Computed values

Q: What does PBE0-D3(BJ) on r²SCAN+rVV10 geometries give for the reaction Si-H + HBr → Si-Br + H2 of one molecule with one Si-H bond in hydrogenated amorphous Si network (H12Si108) in which 10% of the atoms are H (one 1.49 Å Si–H bond picked for a low transition state, attacked Si bonded to H at 1.49 Å and Si at 2.32, 2.32 and 2.35 Å, leaving H bonded to 1 Si) (remark: not checked against measurements; a learned potential made the glass; some cells of the glass have a lower form)?
A: The E(pre-reaction complex) − E(empty glass) − E(free molecule) is -0.27 eV.

Task: estimate the r²SCAN+rVV10 result for the reaction Ga-O + CH3OH → Ga-OCH3 + H-O of one molecule with one Ga-O bond in InGaZnO4 in the amorphous state (attack on the Ga of an GaO4 unit at one 1.84 Å bond chosen for a low saddle point, leaving O shared by 3 Ga at 114° and 152° to that bond) (remark: not checked against measurements; a learned potential made the glass; the search is unsure in glasses with a metal).
Answer: E(pre-reaction complex) − E(empty glass) − E(free molecule) 0.35 eV

Task: estimate the rev-vdW-DF2 on r²SCAN+rVV10 geometries result for the reaction Si-F + H2S → Si-SH + HF of one molecule with one Si-F bond in amorphous fluorinated silicon oxide (SiOF) with 7 at.% fluorine (simulation cell Si36F8O68) (evaluated at one typical 1.58 Å bond, with the attacked Si centre forming one Si–F bond (1.58 Å) and three Si–O bonds (1.60, 1.60, 1.62 Å), and the displaced F linked to 1 Si) (remark: not checked against measurements; the glass is a bond-switching model).
Answer: E(pre-reaction complex) − E(empty glass) − E(free molecule) -0.45 eV

Task: estimate the rev-vdW-DF2 on r²SCAN+rVV10 geometries result for the reaction Si-O + HBr → Si-Br + H-O of one molecule with one Si-O bond in Si36O75H6 model of amorphous SiO2 with a 1:6 OH-to-Si ratio (one site chosen for a low-lying TS, d(Si–O) = 1.63 Å, ∠Si–O–Si = 136°, 4 O on the attacked Si, 2 Si on the leaving O) (remark: not checked against measurements; the glass is a bond-switching model).
Answer: E(pre-reaction complex) − E(empty glass) − E(free molecule) -0.15 eV

Task: estimate the r²SCAN on r²SCAN+rVV10 geometries result for the reaction Si-O + HCl → Si-Cl + H-O of one molecule with one Si-O bond in BPSG oxide with atomic ratios B/Si = 3/14 and P/Si = 2/14 (simulation cell Si28B6P4O75) (single reaction site chosen for low E_product, 1.6 Å bond, first shell of attacked Si: 4 O, of leaving O: 1 B and 1 Si, θ(Si–O–B) = 140°) (remark: not checked against measurements; the glass is a bond-switching model).
Answer: E(pre-reaction complex) − E(empty glass) − E(free molecule) -0.14 eV

Q: What does r²SCAN+rVV10 give for the reaction Si-C + CH3OH → Si-OCH3 + H-C of one molecule with one Si-C bond in amorphous SiOCN with 11% H (modelled as Si40O40N18C10H14) (at one 1.98 Å bond picked for a low transition state and for a low product, with the attacked Si bonded to 2 O, 1 N and 1 C, and the leaving C to 2 H and 2 Si at angles of 97°, 109° and 140° to the bond) (remark: not checked against measurements; the glass is a bond-switching model)?
A: The E(pre-reaction complex) − E(empty glass) − E(free molecule) is 0.26 eV.

Task: estimate the r²SCAN on r²SCAN+rVV10 geometries result for the reaction Si-O + CH3OH → Si-OCH3 + H-O of one molecule with one Si-O bond in HfSiO4 in the amorphous state (single reaction site chosen for low E_product, 1.59 Å bond, first shell of attacked Si: 4 O, of leaving O: 1 Si and 1 Hf, θ(Si–O–Hf) = 103°) (remark: not checked against measurements; a learned potential made the glass; other bonds change too; the search is unsure in glasses with a metal).
Answer: E(pre-reaction complex) − E(empty glass) − E(free molecule) 0.60 eV

Task: estimate the r²SCAN on r²SCAN+rVV10 geometries result for the reaction Ge-Ge + H2O → Ge-OH + H-Ge of one molecule with one Ge-Ge bond in GeSe in the amorphous state (cleaving one typical 2.56 Å bond, attacked Ge center with 1 Se and 2 Ge ligands, leaving Ge with 1 Se and 3 Ge, angles to the bond at the leaving atom 98°, 128° and 132°) (remark: not checked against measurements; a learned potential made the glass; other bonds change too; includes a lasting rearrangement of the glass).
Answer: E(pre-reaction complex) − E(empty glass) − E(free molecule) 0.10 eV

Q: What does r²SCAN on r²SCAN+rVV10 geometries give for the reaction As-Se + HCl → As-Cl + H-Se of one molecule with one As-Se bond in As2Se3 in the amorphous state (one site chosen for a low-lying TS, d(As–Se) = 2.42 Å, ∠As–Se–As = 105°, 3 Se on the attacked As, 2 As on the leaving Se) (remark: not checked against measurements; a learned potential made the glass)?
A: The E(pre-reaction complex) − E(empty glass) − E(free molecule) is -0.08 eV.

Task: estimate the PBE0-D3(BJ) on r²SCAN+rVV10 geometries result for the reaction Si-N + CH3OH → Si-OCH3 + H-N of one molecule with one Si-N bond in Si2N2O in the amorphous state (single representative site, d(Si–N) = 1.69 Å, attacked Si coordination: 1 O + 3 N, leaving N coordination: 3 Si, ∠Si–N–Si = 90° and 156° to the breaking bond) (remark: not checked against measurements; a learned potential made the glass; other bonds change too).
Answer: E(pre-reaction complex) − E(empty glass) − E(free molecule) 1.29 eV

Task: estimate the PBE0-D3(BJ) on r²SCAN+rVV10 geometries result for the reaction Si-H + HCl → Si-Cl + H2 of one molecule with one Si-H bond in amorphous silicon nitride with excess silicon and 13 at.% incorporated H (SiN:H, simulated as Si52N56H16) (1.48 Å bond taken as typical, attacked Si (1 H, 2 N, 1 Si), leaving H (1 Si)) (remark: not checked against measurements; the glass is a bond-switching model).
Answer: E(pre-reaction complex) − E(empty glass) − E(free molecule) 0.31 eV

Q: What does r²SCAN+rVV10 give for the reaction Mg-O + NH3 → Mg-NH2 + H-O of one molecule with one Mg-O bond in MgSiO3 in the amorphous state (for one 1.88 Å Mg–O bond giving a low product, where the attacked Mg has 4 O nearest neighbours and the leaving O has 1 Si and 2 Mg at 118° and 119° to the bond) (remark: not checked against measurements; a learned potential made the glass; other bonds change too; the search is unsure in glasses with a metal)?
A: The E(pre-reaction complex) − E(empty glass) − E(free molecule) is -1.22 eV.

Q: What does r²SCAN on r²SCAN+rVV10 geometries give for the reaction Zr-O + NH3 → Zr-NH2 + H-O of one molecule with one Zr-O bond in Zr2Al2O7 in the amorphous state (single Zr–O bond (2.03 Å) chosen for low TS and product energies, attacked Zr with 7 O neighbours, leaving O with 1 Al and 2 Zr neighbours at angles of 104° and 129° to the bond) (remark: not checked against measurements; a learned potential made the glass; other bonds change too; the search is unsure in glasses with a metal)?
A: The E(pre-reaction complex) − E(empty glass) − E(free molecule) is 0.01 eV.

Task: estimate the PBE0-D3(BJ) on r²SCAN+rVV10 geometries result for the reaction Hf-O + NH3 → Hf-NH2 + H-O of one molecule with one Hf-O bond in HfAl2O5 in the amorphous state (at one representative 2 Å Hf–O bond, attacked Hf coordinated by 7 O, leaving O by 1 Al and 2 Hf at 103° and 121° to that bond) (remark: not checked against measurements; a learned potential made the glass; the search is unsure in glasses with a metal).
Answer: E(pre-reaction complex) − E(empty glass) − E(free molecule) 0.60 eV

Q: What does r²SCAN on r²SCAN+rVV10 geometries give for the reaction Si-O + H2S → Si-SH + H-O of one molecule with one Si-O bond in carbon-doped oxide (SiCOH) with one CH3 per Si (amorphous Si22C22O33H66 model) (representative scissile bond of 1.61 Å, attacked Si center bearing 3 O and 1 C, departing O 2-fold coordinated by Si with a bond angle of 149°) (remark: not checked against measurements; the glass is a bond-switching model)?
A: The E(pre-reaction complex) − E(empty glass) − E(free molecule) is -0.17 eV.

Task: estimate the r²SCAN on r²SCAN+rVV10 geometries result for the reaction Si-O + HCl → Si-Cl + H-O of one molecule with one Si-O bond in amorphous SiO_x network with stoichiometry x = 1.5 (represented by Si44O66) (scission of one 1.63 Å bond chosen for its low-energy product, with 4 O around the attacked silicon and 2 Si subtending 153° at the leaving oxygen) (remark: not checked against measurements; the glass is a bond-switching model).
Answer: E(pre-reaction complex) − E(empty glass) − E(free molecule) 0.19 eV